Computed values

ordered Mg0.125Zn0.875Se (F-43m), titanium substitutional on zinc (Ti(Zn)), ordered alloy, Wyckoff position 4b, coordinated by 4 Se at an average distance of 2.47 Å / DD-RSH-CAM / closest titanium–selenium distance, charge state +2 2.40 angstrom / off-center distance of the Ti dopant, charge state +2 0.02 angstrom / closest titanium–selenium distance, charge state +1 2.49 angstrom / off-center distance of the Ti dopant, charge state +1 0.03 angstrom / closest titanium–selenium distance, charge state 0 2.58 angstrom / off-center distance of the Ti dopant, charge state 0 0.01 angstrom